Calculated properties

We ran GFN1-xTB (tight binding) on Zr4Se7S (space group R3m) and found that its average volume per atom is 26.1 Å^3/atom.
When a neutral Ir vacancy in IrPt7 (space group Fm-3m) (32-atom cell) is calculated with r2SCAN meta-GGA, the average outward displacement of the defect's nearest neighbors is -0.025 Å and the maximum displacement of a host atom from its unrelaxed position is 0.025 Å.
We ran r2SCAN meta-GGA on Li substituting for Ag (6-fold site) in Zr3Ag3S8 (space group R-3m) (1 in 6) and found that its DOS within ~0.4 eV of E_F is 0.210 states/eV per atom.
We ran HSE12s on Ga3HgAgBa (space group P63/mmc) and found that its DOS within ~0.4 eV of E_F is 0.319 states/eV per atom.